ZnHfRuO6 (Pbcn)
functional: r2SCAN+rVV10
net magnetic moment μ: 0.2 Bohr magnetons per atom

Rb2PdCr2Te4 (Fmmm)
functional: HSEsol
calculated minimum vertical gap between the valence and conduction bands: 1.50 eV
density: 5.12 g/cm3
E_hull (compound itself excluded from the hull): 0 meV atom⁻¹

NiPdCu2 (P4/mmm), double counting: fixed, bands: r2scan, kelvin: 600
functional: r2SCAN+DMFT at 600 K with a fixed double counting, paramagnetic
paramagnetic DMFT band gap: 0.0 eV
largest long-lived local moment of the paramagnet along a single axis from dynamical mean-field theory: 0.28 μB
largest single-axis instantaneous local moment from dynamical mean-field theory: 0.96 μB

Ti3Fe2Rh3Sn3 (P3m1)
functional: GGA-PBEsol
enthalpy of formation: -0.6 eV/atom

Mg3Sc2N4 (P63/mmc)
functional: r²SCAN
enthalpy of formation: -1.4 eV/atom

CrNb15O13 (P4/mmm)
functional: r²SCAN
incompressibility: 234 GPa

CaTi2O4 (I4122)
functional: r²SCAN
G-modulus: 51 GPa
E-modulus: 136 GPa

Na2CrCl4 (P21/c)
functional: r2SCAN+U
maximum local magnetic moment: 3.46 μB
saturation magnetic polarisation Js: 0.00 T
E(lowest non-FM order) − E(FM): -2 meV per magnetic atom